## bare bixbyite In2O3(111), surface In atom (bonded to 5 O, and to Cl of the adsorbate; 1.0 Å below the adsorbate-free surface's top heavy atom; one of 2 alike) beside reacted SiMe3Cl (split into C3H9Si (on O) and Cl (on In)), coverage 0.56 per nm²
PBEsol ΔSCF on r²SCAN+rVV10 geometries results
remark: its lab check passed, but had no case like this; other products may be lower
In 3d5/2 CLS relative to the substrate component: 0.19 eV

## bare amorphous InGaZnO$_{4}$ substrate, In atom (bonded to 3 C, and to O of the surface) of intact adsorbed InEt3, coverage = 0.86/nm2
r²SCAN ΔSCF on r²SCAN+rVV10 geometries results
remark: its lab check passed, but had no case like this; one small patch, and a learned potential made the glass; at best metastable, as a reacted form is lower
In 3d5/2 CLS relative to the substrate component: -0.85 eV
initial-state contribution to the substrate-referenced indium 3d5/2 binding-energy shift: -0.76 eV
In 3d5/2 core-level shift from the substrate line (final-state part only): -0.09 eV

## bare (100)-oriented silicon surface with asymmetric dimers in a primitive (2×2) pattern, In atom (bonded to 2 Si of the surface) of reacted InCl3 (split into In (on Si) and 3 × Cl (on Si)), coverage = 0.85/nm2
r²SCAN ΔSCF on r²SCAN+rVV10 geometries results
remark: not checked against measurements; other products may be lower; less sure, as electrons probably drifted into a level that the hole pulls down
In 3d5/2 chemical shift referenced to the indium atom bonded to 3 Cl in the free InCl$_{3}$ molecule: -3.48 eV
electronic relaxation part of the indium 3d5/2 XPS shift, referenced to In attached to 3 Cl in InCl$_{3}$ vapour: -2.81 eV

## bare InP(110), surface In atom (bonded to 3 P, and to Cl of the adsorbate; 0.3 Å below the adsorbate-free surface's top heavy atom) beside reacted HCl (split into Cl (on In) and H (on P)), coverage 0.68 per nm²
r²SCAN ΔSCF on r²SCAN+rVV10 geometries results
remark: its lab check passed, but had no case like this; other products may be lower
In 3d5/2 CLS relative to the substrate component: -0.33 eV
initial-state contribution to the substrate-referenced indium 3d5/2 binding-energy shift: -0.61 eV
In 3d5/2 core-level shift from the substrate line (final-state part only): 0.28 eV